With rev-vdW-DF2, we obtain for Pd2Co3Ge2Si3 [No. 65] an electronic density of states near the Fermi level (within about 0.2 eV) of 0.538 states/eV per atom.
Calculations on ZrHf4C5 [No. 166] (-1% isotropic strain within the (0001) plane) with PBEsol yield an electronic density of states near the Fermi level (within about 0.2 eV) of 0.146 states/eV per atom.